First-principles data

r²SCAN+rVV10 predicts that CsGaTe2 (cesium gallium telluride) (C2/c, no. 15) has a volume of 39.9 Å³/atom.

r2SCAN gives a (10-10)-oriented surface of W2OsN (tungsten osmium nitride) (P-6m2, no. 187) a surface energy of 2.58 J/m2.

r2SCAN gives a (0001)-oriented surface of CsBaSb (cesium barium antimonide) (P63/mmc, no. 194) (remark: may be polar) a surface energy of 0.34 J/m2.

Boltzmann equation in PET-MAD, on a structure that the potential relaxed and DFT didn't gives CoIn3O6 (cobalt indium oxide) (R-3, no. 148) (temperature: 300) a mean lattice thermal conductivity at 300 K by the Boltzmann equation in a learned potential of 14.76 W/(m K), a lattice thermal conductivity in its best direction at 300 K by the Boltzmann equation in a learned potential of 15.99 W/(m K), a lattice thermal conductivity in its worst direction at 300 K by the Boltzmann equation in a learned potential of 12.29 W/(m K), a ratio of the best direction's lattice thermal conductivity to the worst's at 300 K by the Boltzmann equation in a learned potential of 1.30, a mean lattice thermal conductivity with one isotope of each element at 300 K by the Boltzmann equation in a learned potential of 14.77 W/(m K) and a mean width of the phonons, as a share of their frequency, at 300 K by the Boltzmann equation in a learned potential of 1.13 %.